Calculated properties

PET-OMAD-S+D3(BJ) (machine-learned potential) predicts that MgCdSn2O6 (R3) (+1.5% uniaxial strain along [0001]) has a cell volume per atom of 12.0 A^3/atom. DFT (PBE) predicts that the lithium cadmium strontium hydride Li2CdSrH6 (P4/mmm, No. 123) has an E_f of -0.06 eV/atom.